First-principles data

According to r²SCAN, an O atom (neighbours Ga at 1.90 Å (which has 4 O), Zn at 1.96 Å (4 O), Zn at 2.08 Å (3 O), In at 2.23 Å (5 O); 2.67 Å from the defect) at interstitial H (charge -1; as H on metal; nearest metals Zn at 1.6 Å, Zn at 1.7 Å, Ga at 3.0 Å, In at 3.1 Å and Zn at 3.1 Å) in a-InGaZnO4 (low density, 5.24 g/cc) (remark: such values missed their lab check; a learned potential made the glass; usually not the lowest form at this charge; includes a lasting rearrangement of the glass) has a quadrupole coupling C_Q of ¹⁷O of 2.37 MHz and a field-gradient asymmetry η of 0.68.